First-principles data

- Zr₆CuAs₂, (10-10)-oriented film, around 13 Å in thickness, indices relative to the ordered structure's axes, outermost Zr exchanged for Ti: HSE06 electronic DOS in a window of about ±0.2 eV centered on the Fermi energy 0.529 states/eV per atom, spin polarization ratio near the Fermi energy 3.80 %, largest single-site spin moment (m_max) 1.460 Bohr magnetons
- Ag4Al3 [C2/m]: optB86b-vdW electronic DOS in a window of about ±0.2 eV centered on the Fermi energy 0.294 states/eV per atom
- NiTe [R3m, #160], (11-20) slab, 5.2 Å thick: PBEsol electronic DOS in a window of about ±0.2 eV centered on the Fermi energy 0.705 states/eV per atom
- Ta₂RuPt [I4/mmm, #139], (1 0 0) slab, 6.1 Å thick: r²SCAN+D3(BJ)-ATM+SOC electronic DOS in a window of about ±0.2 eV centered on the Fermi energy 1.023 states/eV per atom